Relaxed structures from a DFT study of these cases:
- Mo(CO)6 adsorbed on a full inhibitor layer of pyridine (bound by pyridine → C5H4N* + ½ H2; 4.5 per nm²) on bare TiN(100)
- the reaction Mo(CO)6 → Mo(CO)5* + CO* at a full inhibitor layer of pyridine (bound by pyridine → C5H4N* + ½ H2; 4.5 per nm²) on bare TiN(100)
- the reaction [C5H4N]* + Mo(CO)6 → [C5H4N]Mo(CO)5* + CO at a full inhibitor layer of pyridine (bound by pyridine → C5H4N* + ½ H2; 4.5 per nm²) on bare TiN(100)
- Mo(CO)6 adsorbed on a full inhibitor layer of pyridine (bound by pyridine → C5H4N* + ½ H2; 4.5 per nm²), less one molecule per cell, on bare TiN(100)
- the reaction Mo(CO)6 → Mo(CO)5* + CO* at a full inhibitor layer of pyridine (bound by pyridine → C5H4N* + ½ H2; 4.5 per nm²), less one molecule per cell, on bare TiN(100)
- the reaction [C5H4N]* + Mo(CO)6 → [C5H4N]Mo(CO)5* + CO at a full inhibitor layer of pyridine (bound by pyridine → C5H4N* + ½ H2; 4.5 per nm²), less one molecule per cell, on bare TiN(100)

They can include metastable forms and reference structures, such as a clean host or a free molecule. Learned potentials proposed many of the starting structures, and made any amorphous part.

A slab (C46H32MoN88O6Ti80), relaxed in r2SCAN+rVV10 with the first 80 atoms held:
253
Lattice="13.3585 0 0 0 13.3585 0 0 0 30" pbc="T T F"
N 0 0 6
N 6.679 0 6
Ti 4.676 0.668 6
Ti 11.355 0.668 6
N 2.672 1.336 6
N 9.351 1.336 6
Ti 0.668 2.004 6
Ti 7.347 2.004 6
N 5.343 2.672 6
N 12.023 2.672 6
Ti 3.34 3.34 6
Ti 10.019 3.34 6
N 1.336 4.008 6
N 8.015 4.008 6
Ti 6.011 4.676 6
Ti 12.691 4.676 6
N 4.008 5.343 6
N 10.687 5.343 6
Ti 2.004 6.011 6
Ti 8.683 6.011 6
N 0 6.679 6
N 6.679 6.679 6
Ti 4.676 7.347 6
Ti 11.355 7.347 6
N 2.672 8.015 6
N 9.351 8.015 6
Ti 0.668 8.683 6
Ti 7.347 8.683 6
N 5.343 9.351 6
N 12.023 9.351 6
Ti 3.34 10.019 6
Ti 10.019 10.019 6
N 1.336 10.687 6
N 8.015 10.687 6
Ti 6.011 11.355 6
Ti 12.691 11.355 6
N 4.008 12.023 6
N 10.687 12.023 6
Ti 2.004 12.691 6
Ti 8.683 12.691 6
Ti 0 0 8.112
Ti 6.679 0 8.112
N 4.676 0.668 8.112
N 11.355 0.668 8.112
Ti 2.672 1.336 8.112
Ti 9.351 1.336 8.112
N 0.668 2.004 8.112
N 7.347 2.004 8.112
Ti 5.343 2.672 8.112
Ti 12.023 2.672 8.112
N 3.34 3.34 8.112
N 10.019 3.34 8.112
Ti 1.336 4.008 8.112
Ti 8.015 4.008 8.112
N 6.011 4.676 8.112
N 12.691 4.676 8.112
Ti 4.008 5.343 8.112
Ti 10.687 5.343 8.112
N 2.004 6.011 8.112
N 8.683 6.011 8.112
Ti 0 6.679 8.112
Ti 6.679 6.679 8.112
N 4.676 7.347 8.112
N 11.355 7.347 8.112
Ti 2.672 8.015 8.112
Ti 9.351 8.015 8.112
N 0.668 8.683 8.112
N 7.347 8.683 8.112
Ti 5.343 9.351 8.112
Ti 12.023 9.351 8.112
N 3.34 10.019 8.112
N 10.019 10.019 8.112
Ti 1.336 10.687 8.112
Ti 8.015 10.687 8.112
N 6.011 11.355 8.112
N 12.691 11.355 8.112
Ti 4.008 12.023 8.112
Ti 10.687 12.023 8.112
N 2.004 12.691 8.112
N 8.683 12.691 8.112
Ti 4.677 0.654 10.238
Ti 11.372 0.675 10.221
N 9.349 1.337 10.249
Ti 7.329 2.001 10.227
N 5.336 2.666 10.244
N 12.028 2.68 10.244
Ti 10.022 3.352 10.23
N 8.023 4.014 10.241
Ti 6.031 4.667 10.221
Ti 12.712 4.669 10.225
N 4.003 5.329 10.248
N 10.689 5.358 10.248
Ti 1.976 6.006 10.223
Ti 8.659 6.038 10.223
N 6.673 6.677 10.242
N 13.355 6.683 10.239
Ti 4.682 7.34 10.231
Ti 11.366 7.374 10.244
N 2.675 8.007 10.248
N 9.357 8.028 10.25
Ti 0.674 8.68 10.23
Ti 7.361 8.685 10.241
Ti 3.319 10.02 10.232
Ti 10.01 10.038 10.242
N 1.332 10.686 10.24
Ti 12.688 11.349 10.234
N 10.683 12.034 10.243
Ti 1.996 12.697 10.25
Ti 8.67 12.671 10.238
N 6.682 0.001 10.261
N 2.671 1.321 10.264
Ti 0.666 1.993 10.251
Ti 3.328 3.301 10.251
N 1.339 3.993 10.253
N 5.341 9.355 10.258
N 12.02 9.357 10.259
N 8.012 10.684 10.268
Ti 6.026 11.372 10.254
N 4.008 12.016 10.25
N 13.357 13.356 10.26
N 4.687 0.664 12.233
Ti 9.358 1.358 12.235
Ti 4.001 5.326 12.23
Ti 10.693 5.362 12.233
N 0.671 8.676 12.218
Ti 5.331 9.34 12.248
N 12.677 11.374 12.229
N 11.34 0.732 12.257
N 0.683 1.958 12.316
N 7.389 2.042 12.266
Ti 8.032 4.03 12.347
N 5.982 4.643 12.276
N 12.683 4.725 12.267
N 2.021 5.958 12.267
N 8.716 6.04 12.275
N 7.305 8.652 12.282
N 10.049 10.043 12.322
N 1.966 12.654 12.313
Ti 6.696 0.026 12.448
Ti 5.338 2.67 12.356
Ti 12.011 2.704 12.41
N 3.336 3.326 12.444
N 10.024 3.36 12.415
Ti 1.342 3.978 12.374
Ti 0.001 6.697 12.413
Ti 6.657 6.658 12.406
N 4.669 7.327 12.408
N 11.359 7.354 12.429
Ti 2.68 7.986 12.356
Ti 9.35 8.024 12.361
Ti 12.025 9.379 12.389
N 3.34 10.007 12.412
Ti 1.352 10.667 12.412
N 6.014 11.347 12.432
Ti 4.015 12.003 12.358
Ti 10.658 12.042 12.401
N 8.678 12.706 12.416
Ti 13.324 13.345 12.398
Ti 2.678 1.294 12.46
Ti 7.999 10.67 12.458
N 5.737 2.106 14.412
C 12.713 3.18 14.447
N 0.635 3.679 14.442
N 7.771 4.739 14.419
C 7.002 5.878 14.446
C 0.79 7.056 14.444
N 2.072 7.537 14.397
N 8.969 8.597 14.429
N 12.702 9.813 14.42
C 0.616 10.305 14.43
N 3.778 12.626 14.4
C 11.249 12.594 14.418
C 3.129 0.47 14.501
C 6.458 0.939 14.478
C 8.303 9.799 14.503
N 12.523 13.091 14.474
H 4.79 11.056 15.273
H 8.878 3.322 15.427
H 4.87 3.725 15.35
H 9.796 6.953 15.365
H 3.816 8.055 15.357
C 5.454 2.822 15.504
C 8.27 4.214 15.542
H 2.272 4.372 15.49
C 2.805 7.692 15.502
C 9.296 7.905 15.526
H 10.985 9.374 15.455
C 4.251 11.978 15.47
H 9.472 12.219 15.533
C 13.042 0.119 15.641
H 0.703 0.477 15.615
C 1.263 3.975 15.582
C 12.008 9.695 15.555
C 10.484 12.597 15.585
C 6.967 0.588 15.732
H 11.054 2.681 15.705
C 12.067 3.07 15.679
C 6.64 6.38 15.698
C 0.236 6.836 15.706
H 6.012 7.263 15.745
C 1.202 10.572 15.667
H 2.219 10.935 15.698
C 2.936 0.965 15.795
H 12.569 6.485 15.777
C 7.948 10.241 15.782
H 7.588 13.065 15.814
H 2.434 1.917 15.922
H 7.362 11.148 15.877
C 12.331 0.087 16.83
C 5.891 2.459 16.765
C 0.672 3.817 16.826
C 8 4.743 16.795
C 2.302 7.429 16.765
C 9.037 8.367 16.805
C 12.543 9.981 16.796
C 4.065 12.445 16.758
C 11.01 13.026 16.796
C 3.376 0.281 16.92
C 6.692 1.33 16.874
C 12.714 3.381 16.871
C 7.131 5.822 16.873
C 0.977 7.025 16.865
C 8.342 9.561 16.93
C 0.503 10.408 16.853
O 5.113 9.217 16.992
H 5.635 3.067 17.622
H 2.924 7.564 17.641
H 4.463 11.897 17.602
H 12.81 0.413 17.745
H 1.225 4.068 17.722
H 8.427 4.283 17.678
H 9.351 7.79 17.665
H 11.928 9.879 17.682
H 10.406 13.014 17.699
H 7.088 1.025 17.837
H 12.204 3.266 17.822
H 6.866 6.244 17.838
H 0.531 6.844 17.838
H 0.974 10.636 17.805
H 3.209 0.69 17.912
H 8.101 9.956 17.913
C 5.145 9.339 18.129
O 7.023 12.188 19.664
C 6.379 11.261 19.856
O 2.589 11.396 20.027
C 3.529 10.747 20.078
O 7.868 7.787 20.203
C 6.923 8.432 20.199
Mo 5.227 9.589 20.155
C 4.068 7.909 20.41
O 3.42 6.976 20.538
C 5.329 9.852 22.197
O 5.385 9.996 23.328

A slab (C46H32MoN88O6Ti80), relaxed in r2SCAN+rVV10 with the first 80 atoms held:
253
Lattice="13.3585 0 0 0 13.3585 0 0 0 30" pbc="T T F"
N 0 0 6
N 6.679 0 6
Ti 4.676 0.668 6
Ti 11.355 0.668 6
N 2.672 1.336 6
N 9.351 1.336 6
Ti 0.668 2.004 6
Ti 7.347 2.004 6
N 5.343 2.672 6
N 12.023 2.672 6
Ti 3.34 3.34 6
Ti 10.019 3.34 6
N 1.336 4.008 6
N 8.015 4.008 6
Ti 6.011 4.676 6
Ti 12.691 4.676 6
N 4.008 5.343 6
N 10.687 5.343 6
Ti 2.004 6.011 6
Ti 8.683 6.011 6
N 0 6.679 6
N 6.679 6.679 6
Ti 4.676 7.347 6
Ti 11.355 7.347 6
N 2.672 8.015 6
N 9.351 8.015 6
Ti 0.668 8.683 6
Ti 7.347 8.683 6
N 5.343 9.351 6
N 12.023 9.351 6
Ti 3.34 10.019 6
Ti 10.019 10.019 6
N 1.336 10.687 6
N 8.015 10.687 6
Ti 6.011 11.355 6
Ti 12.691 11.355 6
N 4.008 12.023 6
N 10.687 12.023 6
Ti 2.004 12.691 6
Ti 8.683 12.691 6
Ti 0 0 8.112
Ti 6.679 0 8.112
N 4.676 0.668 8.112
N 11.355 0.668 8.112
Ti 2.672 1.336 8.112
Ti 9.351 1.336 8.112
N 0.668 2.004 8.112
N 7.347 2.004 8.112
Ti 5.343 2.672 8.112
Ti 12.023 2.672 8.112
N 3.34 3.34 8.112
N 10.019 3.34 8.112
Ti 1.336 4.008 8.112
Ti 8.015 4.008 8.112
N 6.011 4.676 8.112
N 12.691 4.676 8.112
Ti 4.008 5.343 8.112
Ti 10.687 5.343 8.112
N 2.004 6.011 8.112
N 8.683 6.011 8.112
Ti 0 6.679 8.112
Ti 6.679 6.679 8.112
N 4.676 7.347 8.112
N 11.355 7.347 8.112
Ti 2.672 8.015 8.112
Ti 9.351 8.015 8.112
N 0.668 8.683 8.112
N 7.347 8.683 8.112
Ti 5.343 9.351 8.112
Ti 12.023 9.351 8.112
N 3.34 10.019 8.112
N 10.019 10.019 8.112
Ti 1.336 10.687 8.112
Ti 8.015 10.687 8.112
N 6.011 11.355 8.112
N 12.691 11.355 8.112
Ti 4.008 12.023 8.112
Ti 10.687 12.023 8.112
N 2.004 12.691 8.112
N 8.683 12.691 8.112
Ti 4.677 0.654 10.238
Ti 11.371 0.674 10.221
N 9.349 1.337 10.249
Ti 7.329 2.001 10.227
N 5.336 2.666 10.244
N 12.028 2.68 10.244
Ti 10.023 3.352 10.231
N 8.023 4.014 10.241
Ti 6.031 4.667 10.221
Ti 12.712 4.669 10.225
N 4.002 5.328 10.248
N 10.689 5.358 10.248
Ti 1.976 6.006 10.223
Ti 8.66 6.038 10.223
N 6.673 6.677 10.242
N 13.355 6.683 10.239
Ti 4.682 7.34 10.231
Ti 11.366 7.373 10.245
N 2.675 8.007 10.248
N 9.357 8.028 10.25
Ti 0.674 8.68 10.229
Ti 7.36 8.685 10.241
Ti 3.319 10.02 10.232
Ti 10.01 10.038 10.242
N 1.332 10.686 10.24
Ti 12.688 11.349 10.234
N 10.683 12.034 10.243
Ti 1.996 12.697 10.249
Ti 8.67 12.672 10.239
N 6.682 0.001 10.261
N 2.671 1.321 10.264
Ti 0.666 1.993 10.251
Ti 3.328 3.301 10.251
N 1.339 3.993 10.254
N 5.341 9.355 10.258
N 12.02 9.357 10.259
N 8.012 10.684 10.268
Ti 6.026 11.372 10.255
N 4.007 12.016 10.25
N 13.357 13.356 10.259
N 4.687 0.664 12.233
Ti 9.357 1.358 12.235
Ti 4.001 5.325 12.23
Ti 10.693 5.362 12.233
N 0.671 8.676 12.219
Ti 5.332 9.34 12.248
N 12.677 11.374 12.229
N 11.34 0.732 12.257
N 0.683 1.957 12.316
N 7.389 2.042 12.266
Ti 8.032 4.03 12.346
N 5.982 4.643 12.276
N 12.683 4.725 12.268
N 2.02 5.958 12.267
N 8.716 6.04 12.276
N 7.304 8.652 12.282
N 10.049 10.043 12.323
N 1.966 12.655 12.313
Ti 6.696 0.027 12.448
Ti 5.338 2.67 12.355
Ti 12.012 2.703 12.409
N 3.336 3.326 12.443
N 10.024 3.36 12.415
Ti 1.341 3.978 12.374
Ti 0.002 6.697 12.414
Ti 6.656 6.657 12.406
N 4.669 7.327 12.408
N 11.359 7.354 12.429
Ti 2.68 7.987 12.356
Ti 9.349 8.024 12.361
Ti 12.025 9.379 12.389
N 3.34 10.007 12.411
Ti 1.351 10.667 12.412
N 6.013 11.347 12.432
Ti 4.015 12.003 12.358
Ti 10.659 12.042 12.401
N 8.678 12.706 12.416
Ti 13.326 13.345 12.397
Ti 2.678 1.294 12.46
Ti 8 10.671 12.458
N 5.738 2.107 14.412
C 12.713 3.177 14.447
N 0.635 3.677 14.443
N 7.772 4.74 14.42
C 7.002 5.878 14.447
C 0.791 7.054 14.445
N 2.074 7.536 14.397
N 8.968 8.598 14.43
N 12.703 9.811 14.42
C 0.617 10.304 14.431
N 3.778 12.624 14.399
C 11.252 12.593 14.419
C 3.131 0.469 14.502
C 6.459 0.941 14.478
C 8.303 9.801 14.502
N 12.526 13.09 14.472
H 4.87 3.727 15.348
H 4.79 11.053 15.27
H 8.884 3.325 15.425
H 9.791 6.953 15.368
H 3.819 8.052 15.355
C 5.455 2.824 15.503
C 8.273 4.216 15.542
H 2.272 4.368 15.491
C 2.808 7.689 15.502
C 9.292 7.907 15.527
H 10.987 9.365 15.454
C 4.253 11.976 15.468
H 9.479 12.214 15.539
C 13.048 0.116 15.639
H 0.709 0.475 15.61
C 1.263 3.971 15.583
C 12.01 9.688 15.555
C 10.49 12.593 15.588
C 6.97 0.591 15.733
H 11.055 2.676 15.706
C 12.067 3.066 15.679
C 6.64 6.379 15.7
C 0.24 6.832 15.708
H 6.011 7.261 15.747
C 1.203 10.567 15.669
H 2.219 10.931 15.7
C 2.942 0.964 15.797
H 12.573 6.48 15.78
C 7.948 10.244 15.78
H 7.592 13.069 15.816
H 2.442 1.916 15.926
H 7.363 11.153 15.874
C 12.341 0.082 16.83
C 5.894 2.463 16.764
C 0.673 3.811 16.826
C 8.005 4.744 16.795
C 2.308 7.422 16.764
C 9.034 8.37 16.806
C 12.545 9.97 16.797
C 4.072 12.443 16.756
C 11.021 13.02 16.799
C 3.384 0.28 16.921
C 6.695 1.336 16.873
C 12.715 3.374 16.871
C 7.134 5.822 16.875
C 0.983 7.018 16.866
C 8.34 9.566 16.929
C 0.505 10.397 16.855
O 5.112 9.215 16.996
H 5.638 3.073 17.62
H 2.932 7.554 17.64
H 4.47 11.893 17.6
H 12.823 0.405 17.744
H 1.227 4.06 17.722
H 8.433 4.286 17.678
H 9.346 7.793 17.667
H 11.93 9.863 17.682
H 10.419 13.005 17.703
H 7.093 1.033 17.837
H 12.206 3.258 17.822
H 6.869 6.243 17.84
H 0.54 6.834 17.839
H 0.976 10.622 17.807
H 3.221 0.689 17.913
H 8.1 9.962 17.912
C 5.15 9.342 18.131
O 7.021 12.21 19.645
C 6.383 11.282 19.845
O 2.591 11.393 20.031
C 3.536 10.751 20.083
O 7.891 7.815 20.199
C 6.943 8.455 20.199
Mo 5.242 9.604 20.156
C 4.09 7.922 20.428
O 3.447 6.986 20.562
C 5.353 9.881 22.195
O 5.415 10.036 23.325

A slab (C41H28MoN87O6Ti80), relaxed in r2SCAN+rVV10 with the first 80 atoms held:
243
Lattice="13.3585 0 0 0 13.3585 0 0 0 30" pbc="T T F"
N 0 0 6
N 6.679 0 6
Ti 4.676 0.668 6
Ti 11.355 0.668 6
N 2.672 1.336 6
N 9.351 1.336 6
Ti 0.668 2.004 6
Ti 7.347 2.004 6
N 5.343 2.672 6
N 12.023 2.672 6
Ti 3.34 3.34 6
Ti 10.019 3.34 6
N 1.336 4.008 6
N 8.015 4.008 6
Ti 6.011 4.676 6
Ti 12.691 4.676 6
N 4.008 5.343 6
N 10.687 5.343 6
Ti 2.004 6.011 6
Ti 8.683 6.011 6
N 0 6.679 6
N 6.679 6.679 6
Ti 4.676 7.347 6
Ti 11.355 7.347 6
N 2.672 8.015 6
N 9.351 8.015 6
Ti 0.668 8.683 6
Ti 7.347 8.683 6
N 5.343 9.351 6
N 12.023 9.351 6
Ti 3.34 10.019 6
Ti 10.019 10.019 6
N 1.336 10.687 6
N 8.015 10.687 6
Ti 6.011 11.355 6
Ti 12.691 11.355 6
N 4.008 12.023 6
N 10.687 12.023 6
Ti 2.004 12.691 6
Ti 8.683 12.691 6
Ti 0 0 8.112
Ti 6.679 0 8.112
N 4.676 0.668 8.112
N 11.355 0.668 8.112
Ti 2.672 1.336 8.112
Ti 9.351 1.336 8.112
N 0.668 2.004 8.112
N 7.347 2.004 8.112
Ti 5.343 2.672 8.112
Ti 12.023 2.672 8.112
N 3.34 3.34 8.112
N 10.019 3.34 8.112
Ti 1.336 4.008 8.112
Ti 8.015 4.008 8.112
N 6.011 4.676 8.112
N 12.691 4.676 8.112
Ti 4.008 5.343 8.112
Ti 10.687 5.343 8.112
N 2.004 6.011 8.112
N 8.683 6.011 8.112
Ti 0 6.679 8.112
Ti 6.679 6.679 8.112
N 4.676 7.347 8.112
N 11.355 7.347 8.112
Ti 2.672 8.015 8.112
Ti 9.351 8.015 8.112
N 0.668 8.683 8.112
N 7.347 8.683 8.112
Ti 5.343 9.351 8.112
Ti 12.023 9.351 8.112
N 3.34 10.019 8.112
N 10.019 10.019 8.112
Ti 1.336 10.687 8.112
Ti 8.015 10.687 8.112
N 6.011 11.355 8.112
N 12.691 11.355 8.112
Ti 4.008 12.023 8.112
Ti 10.687 12.023 8.112
N 2.004 12.691 8.112
N 8.683 12.691 8.112
Ti 4.681 0.657 10.238
Ti 11.37 0.673 10.228
Ti 7.329 2.002 10.227
N 5.337 2.669 10.25
Ti 10.025 3.35 10.235
N 8.022 4.012 10.242
Ti 6.03 4.669 10.227
Ti 12.717 4.672 10.229
N 10.687 5.348 10.249
Ti 1.98 6.01 10.237
Ti 8.657 6.036 10.224
N 6.671 6.676 10.246
N 13.354 6.677 10.241
Ti 4.674 7.338 10.239
Ti 11.355 7.346 10.235
N 2.677 8.007 10.248
Ti 0.682 8.647 10.207
Ti 7.354 8.679 10.243
N 12.017 9.354 10.239
Ti 3.345 10.013 10.231
Ti 9.987 10.043 10.222
N 1.334 10.689 10.234
Ti 6.026 11.375 10.249
Ti 12.667 11.376 10.215
N 4.009 12.017 10.249
N 10.681 12.034 10.244
Ti 2.007 12.726 10.231
Ti 8.68 12.673 10.242
N 6.684 0.001 10.257
N 13.356 0 10.253
N 2.673 1.332 10.26
N 9.351 1.336 10.252
Ti 0.658 1.992 10.255
N 12.027 2.679 10.251
Ti 3.328 3.304 10.257
N 1.34 3.995 10.26
N 4.002 5.329 10.258
N 9.354 8.026 10.251
N 5.345 9.352 10.258
N 8.004 10.685 10.26
N 4.688 0.66 12.237
Ti 9.358 1.348 12.24
Ti 3.999 5.333 12.245
Ti 10.692 5.359 12.236
Ti 12.021 9.352 12.216
Ti 1.342 10.682 12.206
N 11.341 0.708 12.292
N 0.685 1.96 12.318
N 7.391 2.039 12.264
Ti 8.029 4.026 12.349
N 5.984 4.648 12.291
N 12.678 4.719 12.28
N 2.015 5.977 12.311
N 8.721 6.042 12.268
N 7.309 8.648 12.292
N 0.65 8.721 12.252
Ti 5.328 9.339 12.251
N 10.047 10.045 12.288
N 12.706 11.317 12.268
N 1.961 12.661 12.292
Ti 6.693 0.014 12.44
Ti 5.346 2.666 12.364
Ti 12.014 2.686 12.422
N 3.338 3.329 12.444
N 10.024 3.354 12.413
Ti 1.328 3.985 12.384
Ti 0.008 6.696 12.411
Ti 6.667 6.662 12.419
N 4.669 7.332 12.416
N 11.354 7.358 12.411
Ti 2.664 8.006 12.362
Ti 9.357 8.038 12.365
N 3.328 10.014 12.402
Ti 7.991 10.678 12.438
N 6.009 11.347 12.43
Ti 4.004 12.005 12.357
Ti 10.675 12.02 12.413
N 8.683 12.701 12.417
Ti 13.33 13.341 12.381
Ti 2.684 1.304 12.452
N 5.776 2.075 14.414
N 0.601 3.705 14.447
N 7.819 4.745 14.412
N 1.942 7.778 14.438
N 9.083 8.744 14.445
N 3.67 12.602 14.41
C 3.135 0.501 14.491
C 6.479 0.898 14.468
C 12.73 3.096 14.47
C 7.102 5.918 14.457
C 0.696 7.202 14.453
C 8.266 9.848 14.473
C 11.406 12.341 14.453
N 12.64 12.932 14.454
H 4.416 10.912 15.326
H 8.932 3.302 15.377
H 4.974 3.718 15.362
H 0.884 0.299 15.517
C 5.538 2.802 15.508
C 8.37 4.223 15.511
H 2.16 4.594 15.453
H 10.199 7.339 15.459
H 3.488 8.693 15.453
C 3.989 11.896 15.502
C 1.203 4.097 15.572
C 9.542 8.197 15.574
C 2.493 8.268 15.555
C 13.28 13.174 15.601
C 7.012 0.533 15.71
C 12.143 2.872 15.72
C 6.888 6.491 15.711
H 12.411 6.664 15.719
C 0.026 7.142 15.679
C 7.774 10.248 15.721
H 9.857 11.547 15.696
C 10.835 12.01 15.684
C 2.991 1.042 15.775
H 11.186 2.361 15.766
H 6.316 7.412 15.777
H 7.048 11.053 15.762
H 7.633 13.005 15.773
H 2.598 2.047 15.878
O 3.972 5.571 16.57
C 5.997 2.432 16.759
C 0.646 3.899 16.825
C 8.227 4.802 16.762
C 0.576 7.678 16.836
C 1.842 8.254 16.777
C 9.183 8.661 16.83
C 3.813 12.387 16.782
C 12.758 12.838 16.839
C 3.316 0.321 16.915
C 6.771 1.284 16.856
C 12.77 3.264 16.898
C 7.448 5.947 16.862
C 8.232 9.671 16.902
C 11.504 12.245 16.88
H 5.78 3.051 17.621
H 8.692 4.347 17.626
H 2.313 8.692 17.649
H 4.08 11.783 17.64
H 1.167 4.242 17.711
C 4.032 5.56 17.711
H 9.596 8.197 17.716
H 13.329 13.05 17.735
H 7.186 0.979 17.812
H 7.306 6.432 17.823
H 0.03 7.649 17.772
H 11.053 11.966 17.827
H 3.187 0.761 17.899
H 12.304 3.077 17.86
H 7.866 10.015 17.864
O 5.329 8.548 19.422
C 4.9 7.498 19.574
C 3.358 3.701 19.832
C 6.018 4.809 19.809
Mo 4.126 5.605 19.763
O 2.932 2.641 19.852
O 7.063 4.352 19.9
C 2.222 6.367 19.877
O 1.163 6.776 20.003
C 4.201 5.709 21.813
O 4.238 5.775 22.953
